Formula; Space group; System; Method; Result
SrZrPd2P2; #160; -; vdW-DF; density of states N(E) averaged over approximately EF ± 0.2 eV 0.135 states/eV per atom
Ti2HfCN2; I4mm; -1.2% biaxial strain in the (001) plane; PBEsol; "density of states N(E) averaged over approximately EF ± 0.2 eV 0.307 states/eV per atom; ΔE vs. the undeformed cell 6.823 meV per atom; mean in-plane stress (negative in compression) -8.906 GPa"
InAlAs2; P-3m1; -; LDA+SOC; "density of states N(E) averaged over approximately EF ± 0.2 eV 0.388 states/eV per atom; average Fermi velocity 6.504 10⁵ m/s"
Au; Fm-3m; at 5 GPa; RPBE; "density of states N(E) averaged over approximately EF ± 0.2 eV 0.281 states/eV per atom; average Fermi velocity 13.77 10⁵ m/s"
YAu2Tl; #225; -; revTPSS; "density of states N(E) averaged over approximately EF ± 0.2 eV 0.433 states/eV per atom; average Fermi velocity 8.563 10⁵ m/s"
CoCu2; #225; -; PBEsol; "density of states N(E) averaged over approximately EF ± 0.2 eV 1.751 states/eV per atom; average Fermi velocity 1.536 10⁵ m/s; DOS spin polarization near EF -77.77 %; largest local magnetic moment (spin contribution) 1.461 μB; ρ0λ averaged over transport directions 6.702 10⁻¹⁶ Ω m²"
ordered FeGe0.5Si0.5; #4; at 4.5 GPa; r2SCAN; "density of states N(E) averaged over approximately EF ± 0.2 eV 0.738 states/eV per atom; DOS spin polarization near EF -59.18 %; largest local magnetic moment (spin contribution) 1.420 μB"
BaSn; #63; -; PBE; "density of states N(E) averaged over approximately EF ± 0.2 eV 0.393 states/eV per atom; average Fermi velocity 3.318 10⁵ m/s"
fcc elemental silver; -; -; PBE+SOC; "density of states N(E) averaged over approximately EF ± 0.2 eV 0.261 states/eV per atom; average Fermi velocity 14.42 10⁵ m/s"
CoAgAl2; #123; -2.4% biaxial strain in the (001) plane; PBEsol; "density of states N(E) averaged over approximately EF ± 0.2 eV 0.387 states/eV per atom; DOS spin polarization near EF 19.00 %; largest local magnetic moment (spin contribution) 0.412 μB; ΔE vs. the undeformed cell 6.351 meV per atom; mean in-plane stress (negative in compression) -3.168 GPa"
TiAl3-type TaGa3; -; at 9 GPa; PBEsol; density of states N(E) averaged over approximately EF ± 0.2 eV 0.164 states/eV per atom
LaNiSnH2; #194; -; LDA; density of states N(E) averaged over approximately EF ± 0.2 eV 0.368 states/eV per atom